Q: What does DFT-r2SCAN give for Tl₂Sn₂Si₂O₇ in P-3m1?
A: The electron occupation of the 5p subshell per tin atom is 1.3, the centroid of the occupied Sn 5p PDOS (E_VBM = 0) is -3.09 eV, the electron occupation of the 3p subshell per silicon atom is 0.9, the centroid of the occupied Si 3p PDOS (E_VBM = 0) is -5.31 eV, the electron occupation of the 2p subshell per oxygen atom is 5.1 and the centroid of the occupied O 2p PDOS (E_VBM = 0) is -3.60 eV.

Q: What does DFT-r2SCAN give for Ca₂RhPt₃Sb₄ in P-4m2?
A: The optical dielectric constant (real part, 633 nm) is -3.8 and the ε″(633 nm) is 10.